At the DD-RSH-CAM level, Ti on Si's site in HfSiO4 [I41/amd] (remark: less sure for a partly filled d or f shell; the carriers may be the host's own; a charge may not be stable; this method missed its lab check) shows a transition level above valence band (+2/0) of 1.09 eV, a transition level below conduction band (+2/0) of 7.77 eV, a transition level above valence band (-1/-2) of 8.10 eV and a transition level below conduction band (-1/-2) of 0.76 eV. According to ωB97X-D3(BJ), the gas-phase abstraction Pt(CH3)3Cp + OH → Pt(CH2)(CH3)2Cp + H2O has a Hirshfeld charge on the Pt in the first product of 0.50 e, a O-H distance (new bond in the second product) of 0.96 Å, a O-H Mayer bond order (new bond in the second product) of 1.00 and a Hirshfeld charge on the O in the second product of -0.33 e. According to HISS, V_O with 2 added F near the a-Al2O3/a-SiO2 interface (1.2 Å into the a-Al2O3 from interface 1) (remark: one site in one model; a nearby site is lower; a lower state of another sort isn't counted; includes a wider rearrangement of the stack; a lower structure may be missing; not checked against measurements) has a passivation reaction energy (negative if exothermic) exchanging atoms with F2 molecules (Fermi level at mid-gap of amorphous Al2O3) of -10.06 eV and a passivation reaction energy (negative if exothermic) from 2 HF, releasing H2 (Fermi level at mid-gap of amorphous Al2O3) of -3.98 eV. At the r²SCAN+rVV10 level, GaSe monolayer, free-standing, with one top-side Se point vacancy and one Ru atom (remark: this method missed its lab check) shows a binding energy (at its deepest site, against the free atom, positive if bound) of 7.06 eV, an energy relative to bulk Ru (at its deepest site) of -0.39 eV and an energy relative to an adatom on the pristine sheet (at its deepest site) of -5.66 eV. According to rev-vdW-DF2, the reaction Ir(CH2CHCHCH2)(Cp)* → Ir(CH2CHCCH2)(Cp)* + H* on Ir(211) (remark: the barrier may be far too high, as the path may not begin at the reactant's lowest pose) has a C-H distance in the transition state (breaking bond) of 1.55 Å, a magnitude of the transition state's imaginary frequency (rigid slab) of 768 cm-1, a net Bader charge on the adsorbate in the transition state of -0.07 e and a zero-point correction to the forward barrier of -0.15 eV. At the PBE0-D3(BJ) level, the gas-phase reaction MoF(OH)4 → MoF(OH)3 + OH (remark: not checked against measurements) shows a bond dissociation enthalpy at 298 K of 330.8 kJ/mol and a reaction entropy at 298 K and 1 bar of 160 J/(mol K). According to HSE06 (partly with r²SCAN force constants) + T-matrix and Boltzmann transport, a Ge-for-Be substitution in wurtzite BeO (+2 charge state, excluding phonon scattering by free carriers, isotropic average) (remark: the same calculation in r2SCAN missed its lab check on dopants that give free carriers; the defect's scattering is probably a little low) has a lattice thermal conductivity at 300 K (1e17 defects/cm³) of 382 W/(m K), a lattice thermal conductivity at 300 K (1e18 defects/cm³) of 374 W/(m K), a lattice thermal conductivity at 300 K (1e19 defects/cm³) of 320 W/(m K), a lattice thermal conductivity at 300 K (1e20 defects/cm³) of 158 W/(m K) and a lattice thermal conductivity at 300 K (1e21 defects/cm³) of 42.4 W/(m K). At the r²SCAN+rVV10 level, a C atom (in CH4O2S, which has no bond to the surface; bonded to 3 H and S) of reacted MeSO3H (split into CH4O2S (with no bond to the surface) and O (on Si)) on OH/H-terminated Si(100)-(2×1) (one of each per dimer, all OH on the same side of the dimer row) (adsorbed at an areal density of 0.85/nm²) (remark: other products may be lower) shows a bond length C-H of 1.09 Å, a bond length C-S of 1.79 Å and a height above the adsorbate-free surface's top heavy atom of 2.6 Å. At the r²SCAN on r²SCAN+rVV10 geometries level, a W atom (in Cl3OW; bonded to O and 3 Cl, and to 2 Ru and Al of the surface) of reacted WOCl4 (split into Cl3OW (on Al and Ru) and Cl (on Al and Ru)) on clean RuAl(110) slab (adsorbed at an areal density of 1.00/nm²) (remark: other products may be lower) shows a Bader charge of W (ground state) of 1.75 e, a Bader charge of W (with the core hole, counting its charge) of 1.29 e and an adsorbate's gain of Bader electrons with the core hole (which overstates the charge transfer) of 1.24. At the RPBE//rev-vdW-DF2 level, Ru(cyclo[C(CH(CH3)2)CHCHC(CH2)CHCH]) adsorbed on Ru(0001) (remark: the same calculation in rev-vdW-DF2 missed its lab check) shows a formation energy (against Ru(s), CH4(g) and H2(g)) of 11.45 eV. According to ωB97M(2)//PBE0-D3(BJ), the gas-phase reaction [AlMe2Cl]2 → 2 AlMe2Cl has a dissociation enthalpy at 298 K of 126.2 kJ/mol. At the DD-PBE0 on HSE06 geometries level, an Al vacancy in θ-Al2O3 [C2/m] (charge +1, spin 1, on the Al site with 4 O at a mean 1.77 Å, about C1 symmetry, nucleus: Al with 5 O at 1.79 to 1.95 Å, part of the defect, 3.49 Å from the atom with the most spin) (remark: the state is in doubt) shows a quadrupole coupling eQVzz/h of ²⁷Al of -8.92 MHz and a net spin on the atom (in its Voronoi cell) of -0.002 electrons.